DFT results

* InGaZnO4 (amorphous, low density, 5.24 g/cm³), Zn atom (bonded to 4 O at 1.85 to 2.16 Å), undefected host, quenched structure no. 7: DFT-r2SCAN (remark: such values missed their lab check; a learned potential made the glass; the sign means little, as η is near 1) QCC C_Q for Zn-67 27.9 MHz, electric field gradient asymmetry parameter 0.96